Simulation summary

hexagonal B₄ScZr (P6/mmm)
functional: WC
remark: doubtful: it includes the strain energy of another functional's geometry
ΔEf: -0.98 eV per atom

monoclinic C₆H₆S₆ (P2₁/c)
functional: r2SCAN+SOC
remark: doubtful: it includes the strain energy of another functional's geometry
ΔEf: 0.07 eV per atom

K4Co7O16 (P21)
functional: DFT (PBEsol)
ΔEf: -1.10 eV per atom

Hf2PtS4Se2 (Cm)
functional: r2SCAN+D3(BJ)
remark: doubtful: it includes the strain energy of another functional's geometry
ΔEf: -1.28 eV per atom